First-principles data

the gas-phase protolysis BCl2I + HI → BClI2 + HCl by PW6B95-D3(BJ)//ωB97X-D3(BJ) (remark: the same calculation in ωB97M-V missed its lab check on activation energies) → Δ‡H at 298 K (singlet PES, referenced to separated reactants) 97.1 kJ/mol
bare Pt(111), C atom (bonded to 3 H and O) of intact adsorbed MeOH, coverage 0.94 per nm² by r2SCAN ΔSCF on r2SCAN+rVV10 geometries (remark: not checked against measurements) → core-level C 1s binding-energy shift (relative to C bonded to 3 H and O in gaseous MeOH, after adding the adsorbate-free surface's work function) -0.99 eV, initial-state part of the C 1s shift (relative to C bonded to 3 H and O in gaseous MeOH, after adding the adsorbate-free surface's work function) 1.54 eV, final-state (screening) part of the C 1s shift (relative to C bonded to 3 H and O in gaseous MeOH, after adding the adsorbate-free surface's work function) -2.53 eV
ordered Ga0.125Al0.875N (space group Cm, #8), Au at the Ga position, an ordered alloy by HSE → minimum Au–N interatomic distance in charge state -2 2.19 Å, gold displacement from the lattice site in the -2 charge state 0.21 Å
NbSi2 (niobium disilicide) (space group P6_222, #180), La diffusion via vacancies, on Si's site, paired with a vacancy of Si by optB86b-vdW on r2SCAN geometries (remark: the same calculation in r2SCAN missed its lab check) → diffusion activation energy at constant vacancy concentration -0.17 eV
initially bare Al(111), then modified (added Cl: 7.3 per nm²), recoil ejection of AlCl from the surface, kick along the outward normal to the group fragment of 1 Al and 1 Cl as a whole with ligands that it shared with its neighbours, which has 8 Al-Al and 1 Cl-Al bonds to the surface and whose Al lies 5.72 Å below the highest atom, 0.83 nm² cell at 0 K by r²SCAN → mean length of its Al-Al bonds to the surface before the kick 2.83 Å, length of the Cl-Al bond anchoring it to the surface prior to recoil 2.35 Å, initial Al-Cl bond length within the group 2.36 Å, pre-recoil total Bader charge of the fragment -0.47 e, atoms-in-molecules (AIM) charge on the kicked Al before the impulse 0.41 e, average QTAIM charge of the Al atoms directly bonded to it before the impulse 0.10 e
amorphous In-Ga-O with In:Ga = 1:1, O atom (bonded to 2 In and 1 Ga; 3.40 Å from the defect) at interstitial H (charge -1; as H on metal; nearest metals Ga at 1.5 Å, In at 2.3 Å, Ga at 3.2 Å, In at 3.3 Å and Ga at 3.3 Å) by LAK on r2SCAN geometries (remark: such values missed their lab check; a learned potential made the glass; usually not the lowest form at this charge) → nuclear quadrupole coupling constant C_Q of ¹⁷O 4.41 MHz
Hf0.5Zr0.5O2 on SiO2/Si(001), O atom (bonded to 1 Si at 1.59 Å and 1 Zr at 1.98 Å with an angle of 170°; 2.4 Å from the defect's centre; 0.1 Å into the amorphous SiO2 from the SiO2/Hf0.5Zr0.5O2 interface nearest the channel's lower face) at interstitial H (charge -1; 1.6 Å into the amorphous Hf0.5Zr0.5O2 from the SiO2/Hf0.5Zr0.5O2 interface nearest the channel's lower face) in a stack by PBEsol ΔSCF on HSE06 geometries (remark: atoms' shifts narrowly missed their lab check; one small model of the interface; includes a wider rearrangement of the stack) → O 1s binding energy shift with respect to the average peak position within the amorphous SiO2 on top of the channel without the defect -1.34 eV, initial-state (ground-state) contribution to the O 1s CLS vs. the mean line in defect-free amorphous SiO2 on the upper face of the channel -0.56 eV, final-state (core-hole screening) term of the O 1s binding-energy shift relative to the average line in the amorphous SiO2 on the channel's top face without the defect -0.78 eV
beta-silicon nitride, Ti-H pair (Ti(Si)–H(i)), net spin 0 μB at charge -1 and 1 μB at charge -2 by r²SCAN → total mass-weighted distortion ΔQ (-1/-2) 1.25 amu^½ Å, largest single-atom relaxation between charge states -1 and -2 0.13 Å
2H-MoSe2 (space group P63/mmc), Bi on Se's site by r2SCAN+rVV10 → bismuth Bader net charge at a total defect charge of 0 0.28 e, bismuth Bader net charge at a total defect charge of -1 0.14 e
SiH(CH3)3* → Si(CH3)3* + H* on Mo(110) precovered with 2.9 (CH3)3CN/nm², 1.75 nm² cell by rev-vdW-DF2 (remark: this method missed its lab check on clean surfaces' barriers; the saddle is mainly another motion than the bond's breaking) → activation energy from the adsorbed reactant 0.55 eV
low-cristobalite SiO2(101) carrying 4.9 single (Q³) SiOH groups per 100 Å², reaction O-AlMe(OiPr)* + OH → O-Al(OiPr)(CH2)* + H2O (hydrogen abstraction by a radical; following O-H* + AlMe2(OiPr) → O-AlMe(OiPr)* + CH4; the grafted Al is bonded to one O and one OH of the surface), 1.63 nm² cell by RPBE//r2SCAN+rVV10 (remark: not checked against measurements) → ΔE_rxn (separated reactants → separated products) -0.82 eV, reaction energy from isolated reactants to adsorbed products (before desorption) -1.30 eV, energy cost of releasing the product molecule from the surface into the gas phase 0.47 eV
InAlP2 (space group P-4m2), interstitial Mo by r2SCAN with HSE06 band edges (remark: a lower state may be missing; a charge may not be stable) → max. stable charge state q 3 e
the reactant complex of the gas-phase protolysis Ru(Me-amd)2(CO)2 + N2H4 → Ru(Me-amd)(NH2NH)(CO)2 + HMe-amd, singlet; HMe-amd: N,N'-dimethylacetamidine, Me-amd: N,N'-dimethylacetamidinate by PW6B95-D3(BJ)//ωB97X-D3(BJ) (remark: not checked against measurements) → enthalpy change from the free reactants at 298 K -24.3 kJ/mol
Al(001) top electrode / P4mm BaTiO3(001) / SrO-terminated SrRuO3(001) bottom electrode stack under short-circuit conditions, 17 cation planes thick, ending in TiO2, cubic perovskite SrRuO3 and fcc Al strained to fit the film, abrupt single-domain model, polarized away from the top interface by TASK on r2SCAN+rVV10 geometries (remark: the same calculation in HSE06 missed its lab check; an electrode reconstructed; sensitive to spin; carriers spilled into the film in r2SCAN+rVV10, so barriers and fields reflect a pinned band edge, not the interface) → Φ_n (P pointing away from the interface) -0.29 eV, electron barrier Φ_e at the interface with positive bound polarization charge 0.16 eV, hole Schottky barrier height with polarization pointing away from the interface 2.92 eV, p-type Schottky barrier with polarisation pointing towards the interface 2.47 eV
Ru(0001)/a-SiO2/Ru(0001) stack with 1.1 extra O atoms per nm², added O atom (bonded to 4 Ru at 1.91 to 1.93 Å; 3.5 Å into the electrode from the electrode's outer plane) at interstitial O (3.5 Å into the electrode from the electrode's outer plane) in a stack by LAK ΔSCF on r2SCAN geometries (remark: atoms' shifts narrowly missed their lab check; one small model of the interface) → Fermi-level-referenced O 1s binding energy (calibrated with one measured line) 531.41 eV
m-hafnium dioxide, Mg-S pair (Mg(Hf)–S(O)), in its lowest form at each charge by HSE (remark: not checked against measurements) → relaxation volume in charge state +2 with the Fermi level at the valence band maximum 7.4 Å³, relaxation volume ΔV_rel of the +2 charge state, Fermi energy at the conduction band edge 7.5 Å³, slope of defect formation energy vs. (001) biaxial tensile strain, charge state +2, Fermi level at VBM -142 meV/%, dE_f/dε (uniaxial stress ∥ [100], tensile ε > 0, q = +2, E_F = E_VBM) -16 meV/%
interstitial H in amorphous In2O3 (in cells of 150 atoms), 150-atom sample no. 2 by HSE06 (relaxed in HSE06) + transition-state theory with r2SCAN prefactors (remark: a learned potential made the glass; the activation energy is too high, to judge by measurements on In-Ga-Zn oxides) → lg(D / cm² s⁻¹) at 100 °C for q = +1 -20.6, lg(D / cm² s⁻¹) at 200 °C for q = +1 -16.5, lg(D / cm² s⁻¹) at 300 °C for q = +1 -13.9, lg(D / cm² s⁻¹) at 400 °C for q = +1 -12.1
[Pt(C5H7O2)(OH)(H2O)](aq), square planar, singlet, ligand bound by 2 carbonyl O; ligand, in any protonation state: acetylacetonate by B3LYP-D4/C-PCM with 12 explicit outer waters → average Pt–O_carbonyl distance 2.006 Å, Pt–O(H) bond length (avg.) 2.011 Å, mean Pt–O(H2O) bond length 2.070 Å, count of donated hydrogen bonds to outer-sphere water 3, number of hydrogen bonds accepted from outer-sphere water molecules 5
amorphous In-Zn-O with In:Zn = 5:1, O atom (bonded to 2 In and 1 Zn at 1.95 to 2.09 Å), defect-free, quenched sample 5 by HSE06 on r2SCAN geometries (remark: such values missed their lab check; a learned potential made the glass) → nuclear quadrupole coupling constant C_Q of ¹⁷O 4.67 MHz
reaction H2O* + O* → 2 OH* on Si-terminated TaSi2(10-12) precovered with 11.8 O per nm², 1.53 nm² cell by r2SCAN+rVV10//rev-vdW-DF2 (remark: the same calculation in rev-vdW-DF2 missed its lab check on clean surfaces' barriers; the layer has a lower arrangement that the search missed; the surface itself rearranges; the layer rearranges into a lower form than its reference; the barrier may be too low, as DFT didn't follow the whole path) → change in apparent activation energy relative to the clean surface, both measured from the gas phase -0.62 eV
SiBrI3* dissociation into SiI3* and Br* on the Si-terminated C49-TiSi2(021) surface (a < c < b) by harmonic transition-state theory on RPBE//rev-vdW-DF2 (remark: the surface itself rearranges; an adsorbate has partly split; a lower path, on which other bonds change too, may exist; further bonds break past the saddle) → base-10 logarithm of the per-site reverse rate constant in s⁻¹ at 300 °C and unit coverages 0.9
Zn-Si co-doped h-BN-like AlN (16.7% Zn, 16.7% Si of cation sites), constrained to be planar, clamped to the wurtzite phase's (0001) plane at +1% biaxial strain, one quasi-random Al32Zn8Si8N48 cell by r2SCAN+rVV10 (remark: not checked against measurements) → total energy difference with respect to the wurtzite-phase film 445.2 meV per formula unit
α-aluminium oxide (space group R-3c, #167), Y-O pair (Y(Al)–O(i)), charge -1, spin 1/2, about C1 symmetry, nucleus: O with 4 Al at 1.85 to 1.98 Å, 2.23 Å from the atom with the most spin by r2SCAN on HSE06 geometries (remark: this charge is never the stable one; in a test radical the isotropic part was over 25% off the all-electron value) → ¹⁷O Fermi contact term -24.8 MHz, ¹⁷O anisotropic hfi parameter (A∥ − a)/2 -6.78 MHz
gaseous HfF4(py), name: tetrafluoro(pyridine)hafnium by G0W0@ωB97X-D3(BJ)//ωB97X-D3(BJ) (remark: not checked against measurements) → E_B of occupied level 13 (numbered from the HOMO, degenerate levels grouped) 17.2 eV, E_B of occupied level 14 (numbered from the HOMO, degenerate levels grouped) 17.3 eV, E_B of occupied level 15 (numbered from the HOMO, degenerate levels grouped) 18.9 eV, E_B of occupied level 16 (numbered from the HOMO, degenerate levels grouped) 21.7 eV, E_B of occupied level 17 (numbered from the HOMO, degenerate levels grouped) 25.3 eV, E_B of occupied level 18 (numbered from the HOMO, degenerate levels grouped) 26.3 eV